Simulation summary

Within r²SCAN-D4//ωB97X-D3(BJ), an intermediate of the gas-phase silylation Ir(acac)(cod) + Si2H6 → Ir(SiH3)(cod) + SiH3OC(CH3)(CHC(CH3)(O)) (singlet, whose only reacting bonds are the old Ir-O and the new Ir-Si; acac: acetylacetonate, cod: 1,5-cyclooctadiene) (remark: not checked against measurements) is found to have a H_rel (298 K, separated reactants as zero) of -73.5 kJ mol⁻¹.
Within PW6B95-D3(BJ)//ωB97X-D3(BJ), the product complex of the gas-phase ligand exchange WCl5 + SiH(CH3)3 → WHCl4 + SiCl(CH3)3 (doublet) (remark: not checked against measurements; strong spin-orbit coupling is left out) is found to have a H_rel (298 K, separated reactants as zero) of -59.3 kJ mol⁻¹.
the pre-reaction complex of the gas-phase ligand exchange MoCl5 + AlH(CH3)2 → MoHCl4 + Al(CH3)2Cl (calculated as a doublet) was studied in PW6B95-D3(BJ)//ωB97X-D3(BJ) (remark: not checked against measurements), where its H_rel (298 K, separated reactants as zero) equals -46.8 kJ mol⁻¹.
the product complex of the gas-phase ligand exchange Nb(CH3)3Cl2 + AlCl3 → Nb(CH3)2Cl3 + Al(CH3)Cl2 (singlet) was studied in PBE0-D3(BJ)//ωB97X-D3(BJ) (remark: not checked against measurements), where its H_rel (298 K, separated reactants as zero) equals -65.4 kJ mol⁻¹.
Within PW6B95-D3(BJ)//ωB97X-D3(BJ), the product complex of the gas-phase reaction Hf(CH3)2Cp2 + SiH(OSiH3)3 → HfH(CH3)2Cp + Si(OSiH3)3(cyclo[CHCHCHCHCH]) (singlet; second reactant: a molecular model of a hydride; surface modeled: silica) (remark: not checked against measurements) is found to have a H_rel (298 K, separated reactants as zero) of 106.8 kJ mol⁻¹.
the product complex for H2O + SiF(OSiH3)3 → HF + Si(OH)(OSiH3)3 in the gas phase (singlet; second reactant: a molecular model of a fluoride; surface modeled: silica) was studied in PBE0-D3(BJ)//ωB97X-D3(BJ) (remark: not checked against measurements), where its H_rel (298 K, separated reactants as zero) equals 7.1 kJ mol⁻¹.
Within PBE0-D3(BJ)//ωB97X-D3(BJ) (ωB97X-V for some structures), the product complex of the gas-phase abstraction Ni(tmeda)Cl2 + OH → Ni(CH3N(CH3)CH2CHN(CH3)CH3)Cl2 + H2O (doublet; tmeda: tetramethylethylenediamine) (remark: not checked against measurements; spin-contaminated) is found to have a H_rel (298 K, separated reactants as zero) of -171.3 kJ mol⁻¹.
Within PBE0-D3(BJ)//ωB97X-D3(BJ), the reactant complex of the gas-phase oxidative addition RhCl(CO) + NH3 → RhH(NH2)Cl(CO) (triplet) (remark: not checked against measurements) is found to have a H_rel (298 K, separated reactants as zero) of -88.4 kJ mol⁻¹.
the product complex of the gas-phase protolysis Ir(acac)(CO)2 + HCl → IrCl(CO)2 + Hacac (singlet; Hacac: acetylacetone (enol), acac: acetylacetonate) was studied in ωB97M-V//ωB97X-D3(BJ) (remark: not checked against measurements), where its H_rel (298 K, separated reactants as zero) equals -42.6 kJ mol⁻¹.
Within PW6B95-D3(BJ)//ωB97X-D3(BJ), the reactant complex of the gas-phase reaction CoCp(CO) + Si(OH)(CH3)(OSiH3)2 → CoH(OSi(CH3)(OSiH3)2)Cp(CO) (triplet; second reactant: a molecular model of a silanol beside a methyl; surface modeled: a low-k organosilicate) (remark: not checked against measurements) is found to have a H_rel (298 K, separated reactants as zero) of -45.0 kJ mol⁻¹.
the product complex of the gas-phase reaction CoCp(CO)2 + Si(CH3)(OSiH3)3 → Co(CH3)(CO)2 + Si(OSiH3)3(cyclo[CHCHCHCHCH]) (singlet; second reactant: a molecular model of a methyl; surface modeled: a low-k organosilicate) was studied in ωB97M-V//ωB97X-D3(BJ) (remark: not checked against measurements), where its H_rel (298 K, separated reactants as zero) equals 137.6 kJ mol⁻¹.
the gas-phase adduct of Nb(CH3)3Cl2 with HCl preceding protonolysis to Nb(CH3)2Cl3 and CH4 (spin multiplicity 1) was studied in PW6B95-D3(BJ)//ωB97X-D3(BJ) (remark: not checked against measurements), where its H_rel (298 K, separated reactants as zero) equals -12.5 kJ mol⁻¹.
Within r²SCAN-D4//ωB97X-D3(BJ), the reactant complex of the gas-phase ligand exchange SiH3N(CH3)2 + Zn(C2H5)2 → SiH3CH2CH3 + Zn(N(CH3)2)(C2H5) (spin multiplicity 1) (remark: not checked against measurements) is found to have a H_rel (298 K, separated reactants as zero) of -30.6 kJ mol⁻¹.
the product complex (PC) for the ligand exchange InCl3(g) + AlH(CH3)2(g) → InHCl2(g) + Al(CH3)2Cl(g) (spin multiplicity 1) was studied in r²SCAN-D4//ωB97X-D3(BJ) (remark: not checked against measurements), where its H_rel (298 K, separated reactants as zero) equals -215.4 kJ mol⁻¹.
the product complex of the gas-phase silylation Al(CH3CH(CH3)O)(CH3)2 + Si2H6 → Al(SiH3)(CH3)2 + SiH3OCH(CH3)2 (spin multiplicity 1) was studied in PW6B95-D3(BJ)//ωB97X-D3(BJ) (remark: not checked against measurements), where its H_rel (298 K, separated reactants as zero) equals -34.7 kJ mol⁻¹.
the reactant complex of the gas-phase ligand exchange Ga(CH3)3 + AlH(CH3)2 → GaH(CH3)2 + Al(CH3)3 (singlet) was studied in PBE0-D3(BJ)//ωB97X-D3(BJ) (remark: not checked against measurements), where its H_rel (298 K, separated reactants as zero) equals -67.7 kJ mol⁻¹.
the reactant complex of the gas-phase reaction Al(CH3)3 + SiCl(OSiH3)3 → Al(CH3)2Cl + Si(CH3)(OSiH3)3 (singlet; second reactant: a molecular model of a chloride; surface modeled: silica) was studied in PW6B95-D3(BJ)//ωB97X-D3(BJ) (remark: not checked against measurements), where its H_rel (298 K, separated reactants as zero) equals -59.2 kJ mol⁻¹.
the reactant complex of the gas-phase reaction Hf(CH3O)(MeCp)2(CH3) + SiH3NHSiH3 → Hf(N(SiH3)2)(CH3O)(MeCp)2 + CH4 (singlet; second reactant: a molecular model of an imide bridge; surface modeled: silicon nitride) was studied in PBE0-D3(BJ)//ωB97X-D3(BJ) (remark: not checked against measurements), where its H_rel (298 K, separated reactants as zero) equals -33.3 kJ mol⁻¹.
Within ωB97M-V//ωB97X-D3(BJ), the gas-phase adduct of InCl3 with CH3OH preceding protonolysis to In(CH3O)Cl2 and HCl (spin multiplicity 1) (remark: not checked against measurements) is found to have a H_rel (298 K, separated reactants as zero) of -92.7 kJ mol⁻¹.
Within PW6B95-D3(BJ)//ωB97X-D3(BJ), the pre-reaction complex of the gas-phase ligand exchange MoOF4 + AlH3 → MoH(O)F3 + AlH2F (spin multiplicity 1) (remark: not checked against measurements) is found to have a H_rel (298 K, separated reactants as zero) of -59.8 kJ mol⁻¹.
Within r²SCAN-D4//ωB97X-D3(BJ), the product complex of the gas-phase reaction Si(CH3)3(N(CH3)2) + HOSiH2OSiH2OH → Si(CH3)3(OSiH2OSiH2OH) + HN(CH3)2 (singlet; second reactant: a molecular model of a pair of neighbouring silanols; surface modeled: silica) (remark: not checked against measurements) is found to have a H_rel (298 K, separated reactants as zero) of -129.3 kJ mol⁻¹.
the reactant complex for gas-phase abstraction from Zn(C2H5)2 by atomic hydrogen to give Zn(CH3CH)(C2H5) and H2 (calculated as a doublet) was studied in PBE0-D3(BJ)//ωB97X-D3(BJ) (remark: not checked against measurements), where its H_rel (298 K, separated reactants as zero) equals -68.9 kJ mol⁻¹.
Within PBE0-D3(BJ)//ωB97X-D3(BJ), an intermediate species in the vapor-phase ligand exchange of TiCl4 with BH3 producing TiHCl3 and BH2Cl (on the singlet surface, new bonds made with the old ones still present) (remark: not checked against measurements) is found to have a H_rel (298 K, separated reactants as zero) of -73.6 kJ mol⁻¹.
Within PW6B95-D3(BJ)//ωB97X-D3(BJ), an intermediate species in the vapor-phase ligand exchange of MoO2Br2 with AlCl3 producing MoO2BrCl and AlBrCl2 (on the singlet surface, new bonds made with the old ones still present) (remark: not checked against measurements) is found to have a H_rel (298 K, separated reactants as zero) of -47.7 kJ mol⁻¹.
Within ωB97M-V//ωB97X-D3(BJ), the Co(CO)3···SiH2Cl2 precursor complex on the gas-phase oxidative-addition pathway to CoH(SiHCl2)(CO)3 (calculated as a doublet) (remark: not checked against measurements) is found to have a H_rel (298 K, separated reactants as zero) of -37.8 kJ mol⁻¹.
Within r²SCAN-D4//ωB97X-D3(BJ), the product complex of the gas-phase ligand exchange Si(CH3)3(N(CH3)2) + Zn(C2H5)2 → Si(CH2CH3)(CH3)2(N(CH3)2) + Zn(C2H5)(CH3) (spin multiplicity 1) (remark: not checked against measurements) is found to have a H_rel (298 K, separated reactants as zero) of -45.7 kJ mol⁻¹.
the gas-phase adduct of SnCl4 with N2H4 preceding protonolysis to Sn(NH2NH)Cl3 and HCl (spin multiplicity 1) was studied in r²SCAN-D4//ωB97X-D3(BJ) (remark: not checked against measurements), where its H_rel (298 K, separated reactants as zero) equals -83.2 kJ mol⁻¹.
the gas-phase adduct of WCl6 with N2H4 preceding protonolysis to W(NH2NH)Cl5 and HCl (spin multiplicity 1) was studied in PBE0-D3(BJ)//ωB97X-D3(BJ) (remark: not checked against measurements), where its H_rel (298 K, separated reactants as zero) equals -27.7 kJ mol⁻¹.
Within PBE0-D3(BJ)//ωB97X-D3(BJ), the reactant complex of the gas-phase oxidative addition Rh(C2H4)Cp + NH3 → RhH(C2H4)(NH2)Cp (spin multiplicity 1) (remark: not checked against measurements) is found to have a H_rel (298 K, separated reactants as zero) of -106.9 kJ mol⁻¹.
the reactant complex of the gas-phase protolysis Ir(EtCp)(cod) + CH3OH → Ir(CH3O)(cod) + EtCpH (singlet; EtCpH: 1-ethylcyclopentadiene, cod: 1,5-cyclooctadiene) was studied in PW6B95-D3(BJ)//ωB97X-D3(BJ) (remark: not checked against measurements), where its H_rel (298 K, separated reactants as zero) equals -26.6 kJ mol⁻¹.
Within ωB97M-V//ωB97X-D3(BJ), the reactant complex of the gas-phase abstraction Ru(chd)(CO)3 + H → Ru(cyclo[CH2CHCHCHCHCH])(CO)3 + H2 (doublet; chd: 1,3-cyclohexadiene) (remark: not checked against measurements) is found to have a H_rel (298 K, separated reactants as zero) of -90.6 kJ mol⁻¹.
Within PBE0-D3(BJ)//ωB97X-D3(BJ), an intermediate of the gas-phase silylation RuCp2 + SiH4 → Ru(SiH3)Cp + CpH (singlet, with only the breaking Ru–C and forming Ru–Si bonds present among the reacting bonds) (remark: not checked against measurements) is found to have a H_rel (298 K, separated reactants as zero) of 100.0 kJ mol⁻¹.